First-principles data

r²SCAN predicts that Y2IrPd3In2 (No. 156) has a volume-specific absorption cross-section σ_abs/V of a small sphere in H₂O (400–700 nm) of 23 μm²/μm³ and a volume-specific absorption cross-section σ_abs/V of a small sphere in H₂O (700–1350 nm) of 6.2 μm²/μm³.

r²SCAN predicts that Pd8Ge2Te (No. 12) has a volume-specific absorption cross-section σ_abs/V of a small sphere in H₂O (400–700 nm) of 19 μm²/μm³ and a volume-specific absorption cross-section σ_abs/V of a small sphere in H₂O (700–1350 nm) of 5.8 μm²/μm³.

r²SCAN gives Zr5Si2As2 (No. 64) a volume-specific absorption cross-section σ_abs/V of a small sphere in H₂O (400–700 nm) of 15 μm²/μm³ and a volume-specific absorption cross-section σ_abs/V of a small sphere in H₂O (700–1350 nm) of 5.8 μm²/μm³.

r²SCAN predicts that Mg6Ir5Cu (No. 65) has a volume-specific absorption cross-section σ_abs/V of a small sphere in H₂O (400–700 nm) of 23 μm²/μm³ and a volume-specific absorption cross-section σ_abs/V of a small sphere in H₂O (700–1350 nm) of 4.4 μm²/μm³.

r²SCAN+rVV10 predicts that Au3Bi2Sb (No. 63) has a volume-specific absorption cross-section σ_abs/V of a small sphere in H₂O (400–700 nm) of 17 μm²/μm³ and a volume-specific absorption cross-section σ_abs/V of a small sphere in H₂O (700–1350 nm) of 3.1 μm²/μm³.

r²SCAN gives CaNi2Sn2 (No. 12) a volume-specific absorption cross-section σ_abs/V of a small sphere in H₂O (400–700 nm) of 23 μm²/μm³ and a volume-specific absorption cross-section σ_abs/V of a small sphere in H₂O (700–1350 nm) of 6.7 μm²/μm³.

r²SCAN predicts that Sr2IrPtZn6 (No. 225) has a volume-specific absorption cross-section σ_abs/V of a small sphere in H₂O (400–700 nm) of 11 μm²/μm³ and a volume-specific absorption cross-section σ_abs/V of a small sphere in H₂O (700–1350 nm) of 12 μm²/μm³.

r²SCAN gives AgZn2 (Fd-3m) a volume-specific absorption cross-section σ_abs/V of a small sphere in H₂O (400–700 nm) of 11 μm²/μm³ and a volume-specific absorption cross-section σ_abs/V of a small sphere in H₂O (700–1350 nm) of 4.1 μm²/μm³.

r²SCAN predicts that YMg5Au6 (P2/m) has a volume-specific absorption cross-section σ_abs/V of a small sphere in H₂O (400–700 nm) of 16 μm²/μm³ and a volume-specific absorption cross-section σ_abs/V of a small sphere in H₂O (700–1350 nm) of 2.2 μm²/μm³.

r²SCAN gives LaYPt4Sn2 (P-6m2) a volume-specific absorption cross-section σ_abs/V of a small sphere in H₂O (400–700 nm) of 21 μm²/μm³ and a volume-specific absorption cross-section σ_abs/V of a small sphere in H₂O (700–1350 nm) of 7.7 μm²/μm³.

r²SCAN gives Zr6IrZn (No. 148) a volume-specific absorption cross-section σ_abs/V of a small sphere in H₂O (400–700 nm) of 15 μm²/μm³ and a volume-specific absorption cross-section σ_abs/V of a small sphere in H₂O (700–1350 nm) of 3.9 μm²/μm³.

r²SCAN predicts that PdPt4Au (P4/mmm) has a volume-specific absorption cross-section σ_abs/V of a small sphere in H₂O (400–700 nm) of 13 μm²/μm³ and a volume-specific absorption cross-section σ_abs/V of a small sphere in H₂O (700–1350 nm) of 2.3 μm²/μm³.

r²SCAN predicts that SrPd3AuIn (P-6m2) has a volume-specific absorption cross-section σ_abs/V of a small sphere in H₂O (400–700 nm) of 21 μm²/μm³ and a volume-specific absorption cross-section σ_abs/V of a small sphere in H₂O (700–1350 nm) of 5.8 μm²/μm³.

r²SCAN predicts that LaSi10 (P63/mmc) has a volume-specific absorption cross-section σ_abs/V of a small sphere in H₂O (400–700 nm) of 8.1 μm²/μm³ and a volume-specific absorption cross-section σ_abs/V of a small sphere in H₂O (700–1350 nm) of 3.0 μm²/μm³.

r²SCAN gives SrY3Co (No. 221) a volume-specific absorption cross-section σ_abs/V of a small sphere in H₂O (400–700 nm) of 18 μm²/μm³ and a volume-specific absorption cross-section σ_abs/V of a small sphere in H₂O (700–1350 nm) of 6.1 μm²/μm³.

r²SCAN gives La2PdAg3 (No. 25) a volume-specific absorption cross-section σ_abs/V of a small sphere in H₂O (400–700 nm) of 27 μm²/μm³ and a volume-specific absorption cross-section σ_abs/V of a small sphere in H₂O (700–1350 nm) of 5.5 μm²/μm³.

r²SCAN predicts that Sr3CaRh (No. 12) has a volume-specific absorption cross-section σ_abs/V of a small sphere in H₂O (400–700 nm) of 40 μm²/μm³ and a volume-specific absorption cross-section σ_abs/V of a small sphere in H₂O (700–1350 nm) of 8.6 μm²/μm³.

r²SCAN gives MgRhPdAl (F-43m) a volume-specific absorption cross-section σ_abs/V of a small sphere in H₂O (400–700 nm) of 24 μm²/μm³ and a volume-specific absorption cross-section σ_abs/V of a small sphere in H₂O (700–1350 nm) of 6.9 μm²/μm³.

r²SCAN gives Sc6NiAl2 (No. 189) a volume-specific absorption cross-section σ_abs/V of a small sphere in H₂O (400–700 nm) of 20 μm²/μm³ and a volume-specific absorption cross-section σ_abs/V of a small sphere in H₂O (700–1350 nm) of 6.3 μm²/μm³.

r²SCAN+rVV10 gives Y6GaTe3Se2 (C2/m) a volume-specific absorption cross-section σ_abs/V of a small sphere in H₂O (400–700 nm) of 19 μm²/μm³ and a volume-specific absorption cross-section σ_abs/V of a small sphere in H₂O (700–1350 nm) of 13 μm²/μm³.

r²SCAN predicts that HfTi2Nb2 (No. 11) has a volume-specific absorption cross-section σ_abs/V of a small sphere in H₂O (400–700 nm) of 14 μm²/μm³ and a volume-specific absorption cross-section σ_abs/V of a small sphere in H₂O (700–1350 nm) of 3.4 μm²/μm³.

r²SCAN gives ZrNiB4 (No. 55) a volume-specific absorption cross-section σ_abs/V of a small sphere in H₂O (400–700 nm) of 15 μm²/μm³ and a volume-specific absorption cross-section σ_abs/V of a small sphere in H₂O (700–1350 nm) of 6.3 μm²/μm³.

r²SCAN gives FeCoP (No. 189) a volume-specific absorption cross-section σ_abs/V of a small sphere in H₂O (400–700 nm) of 11 μm²/μm³ and a volume-specific absorption cross-section σ_abs/V of a small sphere in H₂O (700–1350 nm) of 4.1 μm²/μm³.

r²SCAN gives Sr2NiPt2 (No. 71) a volume-specific absorption cross-section σ_abs/V of a small sphere in H₂O (400–700 nm) of 19 μm²/μm³ and a volume-specific absorption cross-section σ_abs/V of a small sphere in H₂O (700–1350 nm) of 7.0 μm²/μm³.